{"compound": "β-pyrochlore O6Os2Rb", "system": "189Os Mössbauer spectrum", "method": "r2SCAN meta-GGA", "signed quadrupole coupling constant (QCC) of Os [mm/s]": -6.07, "electric field gradient Vzz at Os [×10²¹ V/m²]": -8.52, "(Vxx − Vyy)/Vzz at the Os site": 0.27}
{"compound": "O10Si3SrY2", "space_group": "P-1", "system": "vanadium-on-Y substitution, 2i site at (0.34, 0.24, 0.69)", "method": "r2SCAN with HSE06 band edges", "FWHM at 300 K of the luminescence from electron capture by a centre of charge +1 [eV]": 0.78}
{"compound": "Er3Os", "space_group": "Pnma", "method": "r2SCAN meta-GGA", "electric field gradient Vzz at Os [×10²¹ V/m²]": 13.7, "(Vxx − Vyy)/Vzz at the Os site": 0.19, "abs(CQ) for Os [MHz]": 284, "highest NQR transition frequency for Os [MHz]": 143}
{"compound": "Y5Fe2Au", "space_group": "I4/mcm", "system": "197Au Mössbauer spectrum", "method": "r2SCAN meta-GGA", "nuclear quadrupole splitting of Au [mm/s]": -0.01, "electric field gradient Vzz at Au [×10²¹ V/m²]": -0.11, "(Vxx − Vyy)/Vzz at the Au site": 0.00}